Calculated properties

formula & system & method & theoretical gap of the thin slab with its surface states (before the step) [eV] & highest occupied level of the slab (before the step, relative to vacuum) [eV] & lowest unoccupied level of the slab (before the step, relative to vacuum) [eV] & theoretical gap of the thin slab with its surface states (at the transition state) [eV] & theoretical gap of the thin slab with its surface states (after the step, with any gaseous product gone) [eV] & highest occupied level of the slab (after the step, with any gaseous product gone, relative to vacuum) [eV] \\
\hline
OH-terminated α-cristobalite SiO$_{2}$(101) with 4.9 OH nm⁻² as single silanols & reaction OH* + AcOH → OAc* + H2O (surface group's replacement), simulation box cross-sectional area: 1.63 nm2 & HSE06-D3(BJ)//r2SCAN+rVV10 & 7.75 & -9.19 & -1.44 & 7.28 & 7.25 & -8.56 \\